Compound, Space group, Case, Theory, Remark, Result
AgAuAlAsS4, P1, -, MACE-MPA-0+D3(BJ) (machine-learned potential), -, compression modulus 42 GPa
cubic NaAg3ZrSe4, "P-43m, no. 215", -, r2SCAN+D3(BJ)-ATM, -, average ε∞ 5.224; mean long-wavelength refractive index 2.286; double refraction (ne − no) 0.000
La2Co4Ge3As, Amm2, -, PBEsol+DMFT, -, long-time d-shell moment in the paramagnet (maximum over sites) 0.463 Bohr magnetons; largest instantaneous d-electron local moment 1.455 Bohr magnetons; ratio of the quasiparticle effective mass to the band mass 1.801
Mg2C, Fm-3m, +2.25% biaxial strain in the (110) plane, PBEsol, -, elastic strain energy 8.829 meV per atom; ⟨σ∥⟩ (tension positive) 4.548 GPa
ScHfGa6, P4/mmm, -, PET-OMat-S (machine-learned potential), -, formation energy from the elements -0.43 eV per atom
rhombohedral In4PAsSb2, "R3m, no. 160", -, PBEsol, -, formation energy from the elements -0.10 eV per atom
MgZn2O3, I4/mmm, at 3 GPa, rigid-ion Morse (force field), -, average volume per atom 9.1 Å³ per atom
Ta10SiGe, C2/m, -, HSE06, -, density of states N(E) averaged over approximately EF ± 0.4 eV 0.556 states/eV per atom
cubic Ca2AlTaO6, "Fm-3m, no. 225", -, DD-RSH-CAM, -, calculated smallest valence-to-conduction band gap at the same k-point 6.400 eV
trigonal Hf2SSe2Te, "P3m1, no. 156", -, optB88-vdW, -, formation energy from the elements -1.41 eV per atom
ZrVSe4, C2/m, -, LDA, doubtful: it includes the strain energy of another functional's geometry, formation energy from the elements -0.99 eV per atom
rhombohedral TiSi4C5, "R3m, no. 160", -, PET-OMat-S+D3(BJ) (machine-learned potential), -, "lowest optical-branch frequency at the BZ center (negative for an imaginary mode) 92.76 1/cm; average κL at 300 K 124.0 W m⁻¹ K⁻¹; κL perpendicular to c at 300 K 167.0 W m⁻¹ K⁻¹; c-axis κ_lat at 300 K 37.95 W m⁻¹ K⁻¹; κl,avg (300 K, no isotope scattering) 140.9 W m⁻¹ K⁻¹"